Computed values

tetragonal Ni₂RhTi (space group #123) by DFT-r2SCAN → bare Drude plasma energy 3.74 eV, smallest eigenvalue of the unscreened plasma frequency tensor 3.58 eV, energy of the lowest-lying plasmon 10.18 eV, total solar absorptance of an opaque surface 37 %, luminous transmittance T_lum for a 10 nm thin film 6 %, width of the hyperbolic region 0.00 eV
tetragonal Co₂ScTi₂ (space group #127) by DFT-r2SCAN → bare Drude plasma energy 2.46 eV, smallest eigenvalue of the unscreened plasma frequency tensor 2.09 eV, energy of the lowest-lying plasmon 14.30 eV, total solar absorptance of an opaque surface 43 %, luminous transmittance T_lum for a 10 nm thin film 19 %, width of the hyperbolic region 0.00 eV
tetragonal Al₂HfPd (space group #123) by DFT-r2SCAN → bare Drude plasma energy 4.91 eV, smallest eigenvalue of the unscreened plasma frequency tensor 4.78 eV, energy of the lowest-lying plasmon 17.62 eV, negative of the ratio of the real to the imaginary part of the permittivity at 633 nm 0.18, total solar absorptance of an opaque surface 42 %, luminous transmittance T_lum for a 10 nm thin film 26 %
tetragonal AuHfPdPt (space group #119) by DFT-r2SCAN → bare Drude plasma energy 4.76 eV, smallest eigenvalue of the unscreened plasma frequency tensor 4.36 eV, energy of the lowest-lying plasmon 12.17 eV, interband transition threshold 0.82 eV, total solar absorptance of an opaque surface 50 %, luminous transmittance T_lum for a 10 nm thin film 20 %
MgAuSb (space group F-43m) by DFT-r2SCAN → bare Drude plasma energy 2.52 eV, energy of the lowest-lying plasmon 13.15 eV, total solar absorptance of an opaque surface 56 %, luminous transmittance T_lum for a 10 nm thin film 27 %, mean interband ε″ (800–2500 nm) 14
tetragonal Rh₂SbSc (space group #139) by DFT-r2SCAN → bare Drude plasma energy 2.87 eV, smallest eigenvalue of the unscreened plasma frequency tensor 1.86 eV, energy of the lowest-lying plasmon 13.40 eV, total solar absorptance of an opaque surface 48 %, luminous transmittance T_lum for a 10 nm thin film 23 %, width of the hyperbolic region 0.00 eV
Sr2Pt4CuSb3 (space group P-4m2) by DFT-r2SCAN → bare Drude plasma energy 4.19 eV, smallest eigenvalue of the unscreened plasma frequency tensor 3.10 eV, energy of the lowest-lying plasmon 13.39 eV, negative of the ratio of the real to the imaginary part of the permittivity at 633 nm 0.19, total solar absorptance of an opaque surface 46 %, luminous transmittance T_lum for a 10 nm thin film 36 %
cubic CoPtTiZn (space group #216) by DFT-r2SCAN → bare Drude plasma energy 3.36 eV, energy of the lowest-lying plasmon 14.59 eV, total solar absorptance of an opaque surface 47 %, luminous transmittance T_lum for a 10 nm thin film 16 %, mean interband ε″ (800–2500 nm) 22
tetragonal Co₄Fe₃Ga (space group #123) by DFT-r2SCAN → bare Drude plasma energy 5.74 eV, smallest eigenvalue of the unscreened plasma frequency tensor 5.62 eV, energy of the lowest-lying plasmon 16.10 eV, negative of the ratio of the real to the imaginary part of the permittivity at 633 nm 0.11, total solar absorptance of an opaque surface 39 %, luminous transmittance T_lum for a 10 nm thin film 19 %
orthorhombic AuBa₂Te₃ (space group #63) by r2SCAN+rVV10 → bare Drude plasma energy 1.62 eV, smallest eigenvalue of the unscreened plasma frequency tensor 0.99 eV, energy of the lowest-lying plasmon 11.12 eV, total solar absorptance of an opaque surface 70 %, luminous transmittance T_lum for a 10 nm thin film 76 %, width of the hyperbolic region 0.00 eV
tetragonal AgAs₄Au₃Sr₂ (space group #115) by DFT-r2SCAN → bare Drude plasma energy 3.79 eV, smallest eigenvalue of the unscreened plasma frequency tensor 2.56 eV, energy of the lowest-lying plasmon 12.95 eV, total solar absorptance of an opaque surface 52 %, luminous transmittance T_lum for a 10 nm thin film 38 %, width of the hyperbolic region 0.00 eV
Ir2Ge3 (space group R-3c) by DFT-r2SCAN → bare Drude plasma energy 3.44 eV, smallest eigenvalue of the unscreened plasma frequency tensor 2.73 eV, total solar absorptance of an opaque surface 51 %, luminous transmittance T_lum for a 10 nm thin film 25 %, mean interband ε″ (800–2500 nm) 18
orthorhombic CaIrP (space group #26) by DFT-r2SCAN → bare Drude plasma energy 3.09 eV, smallest eigenvalue of the unscreened plasma frequency tensor 1.78 eV, energy of the lowest-lying plasmon 17.20 eV, total solar absorptance of an opaque surface 55 %, luminous transmittance T_lum for a 10 nm thin film 39 %, width of the hyperbolic region 0.20 eV
filled skutterudite CaFe₄P₁₂ by DFT-r2SCAN → bare Drude plasma energy 1.43 eV, energy of the lowest-lying plasmon 21.30 eV, total solar absorptance of an opaque surface 59 %, luminous transmittance T_lum for a 10 nm thin film 31 %, mean interband ε″ (800–2500 nm) 9.7
tetragonal As₂GeLa₄ (space group #122) by r2SCAN+rVV10 → bare Drude plasma energy 2.03 eV, smallest eigenvalue of the unscreened plasma frequency tensor 1.97 eV, energy of the lowest-lying plasmon 13.90 eV, total solar absorptance of an opaque surface 57 %, luminous transmittance T_lum for a 10 nm thin film 45 %, width of the hyperbolic region 0.00 eV
hexagonal CuNi₃Sc₂ (space group #194) by DFT-r2SCAN → bare Drude plasma energy 3.22 eV, smallest eigenvalue of the unscreened plasma frequency tensor 2.68 eV, energy of the lowest-lying plasmon 9.84 eV, negative of the ratio of the real to the imaginary part of the permittivity at 633 nm 0.49, total solar absorptance of an opaque surface 35 %, luminous transmittance T_lum for a 10 nm thin film 21 %